Computed values

Compound  Symmetry  Method  Compression modulus [GPa]
tetragonal Cs2GeBr4  I4/mmm  PET-MAD-S 1.6 (machine-learned potential)  16
orthorhombic K4Cu2AsSb  Amm2  PET-OMAD-S (machine-learned potential)  20
orthorhombic InAl3NAs3  Pmm2  DFT (PBEsol)  83
Al5As4Bi  I-4  DFT (r2SCAN)  69
tetragonal Nb5Se4  I4/m  DFT (r2SCAN)  121
Ni2AuIn2  P3m1  MACE-MPA-0 (machine-learned potential)  102
tetragonal TlHBr2  I4/mcm  MACE-MPA-0 (machine-learned potential)  15
tetragonal NbAgSi2  P4/nmm  hybrid DFT (HSE06)  158